Neutral antisite strontium on the lanthanum sublattice (SrLa) (site 1 of 2) in SrLa₂ZrO₆ (space group R3, No. 146) (supercell size: 70 atoms, reference: pure elements) was studied in DFT (PBEsol), where its energy of formation equals 3.69 eV.
Within HSE06 hybrid DFT, a neutral Zr-on-Hf antisite in Hf3Zr7Ga3Sb3 (space group P-62m) (32-atom cell, from the pure elements) (remark: doubtful: it includes the strain energy of another functional's geometry) is found to have an energy of formation of -0.34 eV.
A neutral germanium monovacancy (VGe) (site 6 of 9) in Ge₉Si₇ (space group R3m, No. 160) (Ge-rich environment, 48 atoms per supercell) was studied in GAM (remark: doubtful: it includes the strain energy of another functional's geometry), where its energy of formation equals 1.81 eV.
A neutral scandium monovacancy (VSc) (site 4 of 4) in Sc₄InGa₃N₈ (space group P3m1, No. 156) (supercell size: 48 atoms, reference: pure elements) was studied in BEEF-vdW (remark: doubtful: it includes the strain energy of another functional's geometry), where its energy of formation equals 9.17 eV.
A neutral oxygen monovacancy (v_O) (site 5 of 5) in NiSe₂V₂O₁₀ (space group P1̄, No. 2) (supercell size: 30 atoms, reference: pure elements) was studied in HSE06 hybrid DFT, where its energy of formation equals 2.08 eV.
A neutral S-on-Sn antisite in SrSnS2F (space group P4/nmm) (40-atom cell, from the pure elements) was studied in PET-MAD-S 1.6 (machine-learned potential), where its energy of formation equals 1.94 eV.
Neutral antisite sulfur on the molybdenum sublattice (SMo) in WMo₂S₆ (space group Cm, No. 8) (supercell size: 36 atoms, reference: pure elements) was studied in N12 (remark: doubtful: it includes the strain energy of another functional's geometry), where its energy of formation equals 6.37 eV.
Within r2SCAN+rVV10, neutral antisite scandium on the iron sublattice (ScFe) in ScBiFe₂O₆ (space group Amm2, No. 38) (supercell size: 30 atoms, reference: pure elements) (remark: not the ground state; doubtful: it includes the strain energy of another functional's geometry) is found to have an energy of formation of -5.22 eV.
Within r2SCAN meta-GGA, a neutral lithium interstitial (Liᵢ) in NaCl-type GaP (Ga-rich environment, 32 atoms per supercell) is found to have an energy of formation of -0.55 eV.
A neutral oxygen monovacancy (VO) (site 3 of 4) in Rb₄CuSi₂O₇ (space group P1̄, No. 2) (supercell size: 28 atoms, reference: pure elements) was studied in DFT (PBEsol), where its energy of formation equals 5.38 eV.
Neutral antisite gold on the palladium sublattice (AuPd) (next to 10 Au and 2 Pd) in Pd₃Au₇ (space group C2/m, No. 12) (Au-rich environment, 30 atoms per supercell) was studied in BEEF-vdW (remark: doubtful: it includes the strain energy of another functional's geometry), where its energy of formation equals 0.12 eV.
A neutral Se-on-S antisite in Hf2SSe3 (space group P3m1) (24-atom cell, from the pure elements) was studied in r2SCAN+D3(BJ), where its energy of formation equals 0.49 eV.
Neutral antisite titanium on the copper sublattice (TiCu) in Ti₂WCu (space group P4/mmm, No. 123) (supercell size: 32 atoms, reference: pure elements) was studied in DFT (PBEsol), where its energy of formation equals 0.55 eV.
A neutral In vacancy in ZrAuIn (space group P63/mmc) (36-atom cell, from the pure elements) was studied in r2SCAN+SOC, where its energy of formation equals 0.83 eV.
Within HSE06+D3(BJ), a neutral lithium interstitial (Liᵢ) in HfZr₃Se₈ (space group R3̄m, No. 166) (supercell size: 24 atoms, reference: pure elements) (remark: doubtful: it includes the strain energy of another functional's geometry) is found to have an energy of formation of -1.93 eV.
Within PBEsol+D3(BJ), a neutral Cu vacancy (site 2 of 3) in η2-AlCu (space group C2/m) (30-atom cell, Al-rich) (remark: doubtful: it includes the strain energy of another functional's geometry) is found to have an energy of formation of 0.83 eV.
A neutral C interstitial in La2H5 (space group I41/amd) (28-atom cell, H-rich) was studied in DFT (PBEsol), where its energy of formation equals 1.52 eV.
Within DFT (PBEsol), the neutral silver self-interstitial (Agᵢ) in Rb₂PdAgF₆ (space group I4/mmm, No. 139) (supercell size: 30 atoms, reference: pure elements) is found to have an energy of formation of 2.13 eV.
Neutral antisite manganese on the aluminum sublattice (MnAl) (11-fold site) in MnPt₂Al₄ (space group R3̄m, No. 166) (supercell size: 28 atoms, reference: pure elements) was studied in r2SCAN meta-GGA, where its energy of formation equals 0.53 eV.
A neutral Zn vacancy in Sc3Cu2Zn (space group P-3m1) (36-atom cell, from the pure elements) was studied in DFT (PBEsol), where its energy of formation equals 1.37 eV.
A neutral Hg vacancy in Cd2HgZnTe4 (space group Pm) (32-atom cell, from the pure elements) was studied in DFT (PBEsol), where its energy of formation equals 1.71 eV.
Within HSE06 hybrid DFT, a neutral zinc monovacancy (VZn) in Y₄ZnN₃ (space group P6₃/mmc, No. 194) (supercell size: 48 atoms, reference: pure elements) (remark: doubtful: it includes the strain energy of another functional's geometry) is found to have an energy of formation of 0.91 eV.
A neutral yttrium monovacancy (VY) (site 2 of 3) in Y₅Zr₃N₈ (space group R3̄m, No. 166) (supercell size: 32 atoms, reference: pure elements) was studied in r2SCAN+D3(BJ)-ATM, where its energy of formation equals 4.91 eV.
A neutral zirconium monovacancy (VZr) in HfZrC (space group P3m1, No. 156) (supercell size: 27 atoms, reference: pure elements) was studied in MACE-MPA-0 (machine-learned potential), where its energy of formation equals 4.26 eV.